Computed values

compound, symmetry, system, theory, remark, result
wurtzite AlN(0001) film sandwiched between two Pt(111) electrodes under short-circuit boundary conditions, -, "8 cation planes thick, fcc Pt strained to fit the film, single domain, with 1/3 F added for each outermost cation at its top interface, at the bottom electrode", r2SCAN+rVV10, this method missed its lab check; an electrode reconstructed; an interface reacted; includes any change in the interface's bonding, change in the electron barrier on polarization switching (pointing away from the electrode minus toward it) -0.08 eV; effective screening length -0.003 Å
silicon-rich hydrogenated amorphous silicon nitride (SiN:H) with 13% H (modelled as Si52N56H16), -, "reaction Si-Si + HCl → Si-Cl + H-Si of one molecule with one Si-Si bond, at one 2.44 Å bond picked as typical, with the attacked Si bonded to 3 N and 1 Si, and the leaving Si to 3 N and 1 Si at angles of 90°, 114° and 119° to the bond", r2SCAN on r2SCAN+rVV10 geometries, not checked against measurements; the glass is a bond-switching model, energy of the molecule beside the bond before it reacts (relative to the free gas and the empty glass) 4.19 eV
a-Ga-Zn-O (cation ratio Ga:Zn = 2:1), -, "mean spectrum of 8 random O atoms, defect-free, quenched sample 2, 1 eV broadening, energy scale calibrated to ZnO's measured peak", LAK with a full core hole on r2SCAN geometries, such values missed their lab check; a learned potential made the glass, onset of the O K-edge absorption (where the cross-section reaches 0.25 Mb) 532.40 eV; centroid of the O K-edge absorption (over 528 to 548 eV) 538.65 eV; peak energy of the O K-edge absorption (the only peak) 535.0 eV
NbAl₃ (niobium trialuminide), I4/mmm, "D022 structure, in biaxial tension in (001), equal strains in the plane, free along its normal", PBEsol, -, mean in-plane true stress (at 12% biaxial strain) 22.0 GPa; mean in-plane true stress (at 13.3% biaxial strain) 22.3 GPa; mean in-plane true stress (at 14% biaxial strain) 22.3 GPa; mean in-plane true stress (at 15% biaxial strain) 21.7 GPa; mean in-plane true stress (at 16% biaxial strain) 20.9 GPa
Mo₃Si (trimolybdenum silicide), Pm3̄n, Rh_Mo, r2SCAN, -, Bader charge of Rh -0.71 e; magnetic moment of Rh 0 μB; relaxation volume -0.8 Å³; shortest Rh-Mo distance 2.48 Å; shortest Rh-Si distance 2.71 Å
polar o-Hf₀.₅Zr₀.₅O₂ with 6.25% of the cations replaced by Lu and 1.56% of the O sites left vacant as compensation, -, "(111) film at -2% biaxial strain, one quasi-random Hf15Zr15Lu2O63 cell, uniform polarization reversal with the polar and spacer layers swapping roles", r2SCAN, not checked against measurements, "switching barrier 45.0 meV per formula unit; energy of the reversed state relative to the start, with the dopants left in place 17.5 meV per formula unit; spontaneous polarization (half the charge switched along c) 51.6 μC/cm²"
Nb adatom on a free-standing GaSe monolayer containing a single top-layer Se vacancy, -, where it lands from below, r2SCAN+rVV10, -, Bader charge of Nb 0.81 e; Hirshfeld moment of Nb 3.18 μB; net spin moment 5 μB; shortest Nb-Se distance 2.58 Å; shortest Nb-Ga distance 2.84 Å
entrance-channel complex of the gas-phase PtF₆ + N₂H₄ → Pt(NH₂NH)F₅ + HF protolysis, -, triplet, ωB97X-D3(BJ), -, entropy at 298 K and 1 bar relative to the separated reactants -125.0 J/(mol K); total Hirshfeld charge on the first reactant's atoms -0.62 e; net spin population on the first reactant's atoms 1.00
gaseous Ni(OH)(dmamp)⁻, -, anion of: (1-dimethylamino-2-methyl-2-propoxo)(hydroxo)nickel, ωB97M-V//ωB97X-D3(BJ), -, ground-state spin multiplicity 2
InP (indium phosphide), F4̄3m, "Mn_In at the In core of the Lomer edge dislocation, Burgers vector 1/2⟨110⟩, line along ⟨110⟩, glide plane (001), core structure: 5/7 ring, one defect per 16.7 Å of line", r2SCAN, the crystal between the cell's cores is strongly sheared, "distance from Mn to its nearest atom (in the bulk, charge -1) 2.46 Å; Löwdin charge of Mn (in the bulk, charge -1) 1.09 e; Hirshfeld moment of Mn (in the bulk, charge -1) 4.35 μB"
aluminum-doped wurtzite ZnO (4.17% of the cation sites) with 2.08% compensating cation vacancies, -, "stress-free, one quasi-random Zn45Al2O48 cell, uniform polarization reversal through the layered hexagonal structure", r2SCAN+rVV10, this method missed its lab check; real films switch at far lower fields, intrinsic coercive field from the path's steepest slope (forward) 15.8 MV/cm; intrinsic coercive field from the path's steepest slope (backward) 17.1 MV/cm
monoclinic ZrO2, P21/c, "In on Zr's site, charge +1, spin 1, about C1 symmetry, nucleus: O with 3 Zr at 2.04 to 2.22 Å, 2.84 Å from the atom with the most spin", r2SCAN on HSE06 geometries, "a lower, rearranged state exists", quadrupole coupling eQVzz/h of ¹⁷O -1.32 MHz; net spin on the atom (in its Voronoi cell) 0.047 electrons